Simulation summary

Crystal & Symmetry & Method & Density [g/cm³] & Mean distance to the nearest neighbour [Å] & Lattice constant a [Å] & Lattice constant c [Å] & Mean distance from the Ir site to its 3 nearest neighbours [Å] \\
\hline
lanthanum iridium antimonide (LaIrSb) & P6$_3$/mmc, no. 194 & r2SCAN & 9.982 & 2.859 & 4.511 & 8.552 & 2.604 \\